DFT results

HSE06@PBE run on tetragonal KNaCl2 (P4/mmm) finished: calculated maximum bandgap in the neighbourhood of the Fermi energy = 6.068 eV, calculated gap between the highest occupied and lowest unoccupied levels = 6.068 eV
GGA-PBEsol run on Tl (P63/mmc), Sn substituting for Tl, 1 in 36 finished: electronic DOS in a window of about ±0.4 eV centered on the Fermi energy = 0.417 states/eV per atom
LAK run on monoclinic Al4Ta (C2/m) finished: electronic DOS in a window of about ±0.4 eV centered on the Fermi energy = 0.430 states/eV per atom
PBE+D3(BJ) run on Hf2ZrTi2S10 (C2), sheet, 2 layers finished: ionisation energy = 6.11 eV